Calculated properties

monoclinic SnGeSe₄ (P2/m), sheet, number of layers: 2 by r2SCAN+D3(BJ) → CBM depth below vacuum 5.8 eV